[SevenNet-0 (machine-learned potential)] Li2Al2SiS6 [Cc]: volume = 21.4 Å³/atom
[PBEsol+DMFT] LaLuRu2O6 [R3, No. 146]: largest lasting moment of a d shell in the paramagnet = 0.796 μB, largest instantaneous moment of a d shell = 1.447 μB, mass enhancement of the quasiparticles = 2.472